DFT results

clean Ru(0001) vs. methylated amorphous SiO$_{2}$ as a proxy for SiOCH, with Si-CH$_{3}$ and OH densities of 2.8 and 1.4 nm⁻², initial uptake of bis(ethylcyclopentadienyl)ruthenium after the inhibitor acetylacetone (enol) (100 Pa; a layer with a one-molecule gap in each cell wherever it stays), 10 Pa precursor partial pressure
functional: transition-state theory on optB88-vdW//r2SCAN+rVV10 (no better than guessing on published processes)
remark: r2SCAN+rVV10 missed its lab check on sticking probabilities; first steps on ideal surfaces, not a film's selectivity; one patch of a glass that a learned potential made; the slab may have a lower form; this approach missed its lab check on selectivity; uptake on Ru(0001) may be too high; uptake on SiOCH may be too high
log10 of the uptake selectivity for Ru(0001) over SiOCH (ratio of rates) at 250 °C: 14.1
log10 of the uptake selectivity for Ru(0001) over SiOCH (ratio of rates) at 350 °C: 11.0